DFT results

The (11-20) surface plane of calcium nitride hydride (#164) (3.5 Å slab) was studied in MACE-MPA-0 (machine-learned potential), where its surface energy γ equals 0.65 J/m^2.
The (11-20) surface of CuPt-ordered InAlP2 (R3m) (8.0 Å film) was studied in DFT-LDA (remark: doubtful: it includes the strain energy of another functional's geometry), where its surface energy γ equals 0.88 J/m^2.